Computed values

H-covered Ge(100)-(2×1) at 1 ML (one H per dimer atom), reaction Ge-H* + Ti(NMe2)4 → Ge-Ti(NMe2)3* + HNMe2 (ligand exchange on a hydrogen-ended surface), slab model with a 1.28 nm² lateral cell by rev-vdW-DF2//r²SCAN+rVV10 (remark: not checked against measurements) → adsorption energy before reaction (negative if bound) -0.57 eV, reaction energy from separated reactants to separated products -0.44 eV, reaction energy ΔE, separated reactants → adsorbed products (before desorption) -0.64 eV, energy of desorption of the gaseous product 0.20 eV
amorphous In-Zn-O with In:Zn = 5:1, 18 non-hydroxyl O atoms (those within 4 Å of the defect) at two interstitial H from a split H2 (charge 0; as one H on metal and a hydroxyl; the metals nearest to either H are In at 1.8 Å, Zn at 2.3 Å, Zn at 2.4 Å, In at 2.8 Å and In at 2.8 Å) by r2SCAN meta-GGA (remark: not checked against measurements; a learned potential made the glass) → average initial-state O 1s core-level binding energy shift relative to the same atoms in the defect-free structure -0.04 eV